First-principles data

The reaction [C2H3O2]* + RuCp2 → C5H5* + [C2H3O2]Ru(C5H5) (RuCp2 = bis(cyclopentadienyl)ruthenium) at a full inhibitor layer of acetic acid (bound by AcOH + OH* → C2H3O2* + H2O; 0.7 per nm²) on methylated amorphous SiO₂ as a model for SiOCH, with 2.8 Si–CH₃ nm⁻² and 1.4 OH nm⁻² (1.45 nm² supercell, gas pressure 10 Pa) was studied in transition-state theory on HSE06-D3(BJ)//r2SCAN+rVV10 (remark: not checked against measurements; a higher saddle may lie on the way; from a constrained structure, not a true saddle; one patch of a glass that a learned potential made; the slab may have a lower form; with estimated vibrations), where its log10 of the rate constant of the reaction from the adsorbed state in s⁻¹ (250 °C) equals -24.6.
substitutional Mg on the Ti site in amorphous TiSi (sample mean, one value per site) was studied in RPBE on r2SCAN geometries (remark: not checked against measurements; a learned potential made the glass), where its substitution energy (against bulk Mg and bulk Ti) equals 1.24 eV.
Within transition-state theory with Eckart tunneling on CCSD(T)//ωB97X-D3(BJ), the oxidative addition RhCl(PF₃)(g) + H₂O(g) → RhH(OH)Cl(PF₃)(g) (remark: the same calculation in ωB97M-V missed its lab check on rates; needs a change of spin, so may be far slower; may be far slower at low pressure; its basis overbinds saddles with such heavy atoms, so the barrier is probably too low) is found to have a log10 of the rate constant in cm³ molecule⁻¹ s⁻¹ (100 °C, singlet path, high-pressure limit) of -14.2, a log10 of the rate constant in cm³ molecule⁻¹ s⁻¹ (200 °C, singlet path, high-pressure limit) of -14.1, a log10 of the rate constant in cm³ molecule⁻¹ s⁻¹ (300 °C, singlet path, high-pressure limit) of -14.0 and a log10 of the rate constant in cm³ molecule⁻¹ s⁻¹ (400 °C, singlet path, high-pressure limit) of -13.9.
Within PBEsol (partly with r2SCAN force constants) + T-matrix and Boltzmann transport, Ba on C's site in C [Fd-3m] (neutral, 1e20 defects/cm³) (remark: the same calculation in r2SCAN missed its lab check; from a small supercell, whose images affect the defect strongly) is found to have a mean phonon-defect scattering rate (4 THz) of 26 ns⁻¹, a mean phonon-defect scattering rate (6 THz) of 380 ns⁻¹, a mean phonon-defect scattering rate (8 THz) of 150 ns⁻¹, a mean phonon-defect scattering rate (12 THz) of 72 ns⁻¹, a mean phonon-defect scattering rate (16 THz) of 160 ns⁻¹ and a mean phonon-defect scattering rate (24 THz) of 190 ns⁻¹.
the gas-phase reaction Zn(OtBu)2 + H2S → Zn(OtBu)(SH) + tBuOH was studied in PBE0-D3(BJ), where its magnitude of the transition state's imaginary frequency equals 500 cm-1, its S-H distance in the transition state (breaking bond) equals 1.493 Å, its Zn-O distance in the transition state (breaking bond) equals 1.868 Å, its O-H distance in the transition state (forming bond) equals 1.420 Å and its Zn-S distance in the transition state (forming bond) equals 2.490 Å.
a free-standing (010) film of 6 cation layers cut from polar orthorhombic (Pca21) HfO2 (polar axis c, with 2 H2O taken up on each face per 26 Å² cell) was studied in HSE06 on r2SCAN+rVV10 geometries (remark: not checked against measurements; sensitive to the arrangement of H), where its magnitude of the difference between its faces' vacuum levels equals 0.00 eV and its change in ionisation energy from the bare film (from the bulk band edge, mean of both faces) equals -0.54 eV.
CH3CCHCCH2 adsorbed on Al/Sc-terminated Al3Sc(111) was studied in rev-vdW-DF2 (remark: this method missed its lab check), where its formation energy (against CH4(g) and H2(g)) equals 4.77 eV.
Within DFT (PBEsol), the P21/c monoclinic phase of Hf₀.₅Zr₀.₅O₂ with Sc dopants at 6.25% of cation sites and charge-neutralizing O vacancies at 1.56% of sites (in-plane lattice fixed to the polar phase's (111) plane at +2% biaxial strain, most stable orientation of this phase, one Hf₁₅Zr₁₅Sc₂O₆₃ special quasirandom structure) (remark: not checked against measurements) is found to have an energy relative to the polar Pca21 film of -16.1 meV per formula unit.
A surface Zn atom (bonded to 4 O; 1.9 Å below the adsorbate-free surface's top heavy atom) beside reacted SiCl4 (split into Cl3Si (on O) and Cl (on Ga)) on a-InGaZnO₄ with OH coverage of 6.9 nm⁻² (θ = 0.86 nm⁻²) was studied in HSE06 ΔSCF on r2SCAN+rVV10 geometries (remark: its lab check passed, but had no case like this; one small patch, and a learned potential made the glass; the surface is metastable, as it has a lower form; its calibration, in a metal, may not carry over; other products may be lower), where its core-level Zn 2p3/2 binding energy (from the vacuum level of the adsorbate-free surface, calibrated to one measured line) equals 1026.27 eV.
wz-Al₀.₇₅Sc₀.₂₅N with a cation-site La concentration of 8.33% ((0001) film, ε_xx = ε_yy = +2%, single SQS cell (Al₃₂Sc₁₂La₄N₄₈), single ferroelectric domain) was studied in r2SCAN+rVV10, where its clamped-ion piezoelectric constant e33 equals -0.43 C/m², its internal-strain part of the piezoelectric constant e33 equals 3.19 C/m² and its clamped-ion elastic constant C33 equals 341 GPa.
Within r2SCAN+rVV10, an M-phase (P21/c) ZrO₂ (1̄11) film with 5 layers of metal ions and vacuum on both sides (each face with 1 extra O in peroxide form per 44 Å² surface cell) (remark: not checked against measurements; the k-mesh can miss a band edge) is found to have an electron affinity (from the bulk band edge, mean of both faces) of 3.23 eV.
H₃O⁺-mediated Si–O bond hydrolysis in Si(CH₃)₂(OH)–OSiH₃ (low-k SiCOH cluster model) in aqueous solution (3 added explicit waters, c(etchant) = 1 mol/L, along the associative path) was studied in r2SCAN-D4/SMD//B3LYP-D4 (remark: this method missed its lab check; the change with temperature is unreliable; probably too high, as the hydronium must stay beside the bond), where its log10 of the Eyring rate per bond in s⁻¹ (80 °C, 1 mol/L of etchant) equals -3.7 and its log10 of the Eyring rate per bond in s⁻¹ (160 °C, 1 mol/L of etchant) equals -2.5.
an isolated pair of neutral Mo and Pd atoms (lowest electronic state found) was studied in scalar-relativistic r2SCAN, where its energy of the next electron configuration found above the lowest (2.2 Å apart) equals 0.21 eV.
Ruddlesden-Popper Sr3Ti2O7 with 1 La for Sr and 1 Sc for Ti in 2 formula units (lowest arrangement found, stress-free, space group P1, the ideal Ruddlesden-Popper cell's axes a ≤ b) was studied in PBEsol on r2SCAN+rVV10 geometries (remark: this method missed its lab check), where its optical permittivity along a equals 5.18, its optical permittivity along b equals 5.18 and its optical permittivity along c equals 4.97.
Within LAK on r2SCAN geometries, an In atom (bonded to 6 O; to 5 O without the defect; 2.99 Å from the defect) at interstitial H (charge -1; as H on metal; nearest metals In at 1.8 Å, In at 2.0 Å, In at 2.9 Å, In at 3.0 Å and Ga at 3.0 Å) in amorphous oxide with a metal composition of In:Ga:Zn = 4:1:1 (remark: such values missed their lab check, which had only other elements; a learned potential made the glass; usually not the lowest form at this charge) is found to have a quadrupole coupling C_Q of ¹¹⁵In of 245 MHz.
Within HSE06 ΔSCF, an Al atom (bonded to 4 O at 1.73 to 1.78 Å; 4.8 Å from the defect's centre; 0.9 Å into the amorphous Al2O3 from the interface) at interstitial H (charge -1; 0.5 Å into the amorphous Al2O3 from the interface) in a stack of amorphous Al2O3 on amorphous SiO2 (remark: atoms' shifts narrowly missed their lab check; one small model of the interface; includes a wider rearrangement of the stack; the frozen core made Al's shifts 12% off in test molecules; not converged with the cell's size) is found to have a core-level Al 2p binding-energy shift (relative to the same atom without the defect) of -0.34 eV.